| crystal | space group | system | functional | result |
|---|---|---|---|---|
| InPtLu | P6̄2m | - | r2SCAN | magnetic moment 0.00 Bohr magnetons per atom |
| TiC on 1.9 nm HfO2 and 0.7 nm SiO2, cap plane with 1 Ti, oxygen plane with 3 N, contact plane with 4 Al | - | - | drift-diffusion with the PBEsol/HSE06 barrier | threshold voltage Vth 0.474 V |
| YAsSe | P4/nmm | - | r2SCAN+rVV10 | magnetic moment 0.00 Bohr magnetons per atom |
| Ir₂ZnSe₄ | C2/m | - | HSE06 | calculated direct gap Eg^dir 0.70 eV |
| Cu₂ThP₂ | P3̄m1 | (0001) facet | r2SCAN+rVV10 | valence band maximum below the vacuum level 4.55 eV |
| L12 GaPt₃ | Pm3̄m | (2 2 1) facet | r2SCAN | surface formation energy 1.73 J/m² |
| H–Si–(μ-O)–Si(NH)–H dimer configuration with −1% applied strain | - | - | Quantum ESPRESSO (PBE, equivalent core) | Si 2p CLS (left atom) 1.29 eV; Si 2p CLS (right atom) 1.48 eV |
| ZnTe:P,S ([P] = 10^19.87 cm⁻³, [S] = 10^19.5 cm⁻³) grown at 1000 °C with anion share 0.32 | - | - | Our DFT code (r2SCAN) | log10 of the hole concentration in cm⁻³ 19.87; common logarithm of the compensating charge per cubic centimetre 14.9; log10 of the solubility limit in cm⁻³ 20.34; dopant supersaturation -0.272 eV |
| TlBiO2 | I-4m2 | - | r2SCAN+rVV10 | magnetic moment 0.00 Bohr magnetons per atom |
| Cd(pyrazine)2NbOF5 at −0.5% strain | - | - | r2SCAN-D4 | binding energy Eb of adsorbed CO₂ 44.6 kJ mol⁻¹; binding energy Eb of adsorbed C₂H₂ 45.7 kJ mol⁻¹; xenon binding strength 31.1 kJ mol⁻¹ |
| Pd₆Ge₂P | P6̄2m | - | r2SCAN | calculated energy band gap 0.00 eV |
| niobium-doped WSe₂ with a dopant concentration of 10^20.7 cm⁻³, grown at 1100 °C with anion share 0.6 and a hydrogen partial pressure of 10^0 bar | - | - | HSE06 defect energies in mass action | log10 of the hole concentration in cm⁻³ 20.69; log10 of the solubility limit in cm⁻³ 21.05; dopant supersaturation -0.232 eV |